{"compound": "Fr2WBr6", "space_group": "Fm-3m, no. 225", "method": "r2SCAN", "DOS within ~0.2 eV of EF [states/eV per atom]": 1.438}
{"compound": "HfAu2Al (10-10) surface", "space_group": "P63/mmc, no. 194", "system": "t_film = 11.4 Å", "method": "HISS", "remark": "doubtful", "DOS within ~0.2 eV of EF [states/eV per atom]": 0.334}
{"compound": "HfNb2MoC4 (010) surface", "space_group": "C2/m, no. 12", "system": "t_film = 6.3 Å", "method": "r2SCAN+SOC", "DOS within ~0.2 eV of EF [states/eV per atom]": 0.400}
{"compound": "Ca2Sn2AsP", "space_group": "P4mm, no. 99", "method": "WC", "DOS within ~0.2 eV of EF [states/eV per atom]": 0.232}
{"compound": "Nb3B2", "space_group": "P4/mbm, no. 127", "method": "r2SCAN+SOC", "DOS within ~0.2 eV of EF [states/eV per atom]": 0.252}
{"compound": "RuZnO4 (001) surface", "space_group": "P2/c, no. 13", "system": "t_film = 10.0 Å", "method": "r2SCAN", "DOS within ~0.2 eV of EF [states/eV per atom]": 0.504}
{"compound": "ZrAgZn2 (110) surface", "space_group": "Fm-3m, no. 225", "system": "t_film = 9.0 Å", "method": "r2SCAN", "DOS within ~0.2 eV of EF [states/eV per atom]": 0.469}
{"compound": "Mg2Ge (10-10) surface", "space_group": "P-62m, no. 189", "system": "t_film = 6.2 Å", "method": "r2SCAN+SOC", "remark": "doubtful", "DOS within ~0.2 eV of EF [states/eV per atom]": 0.543}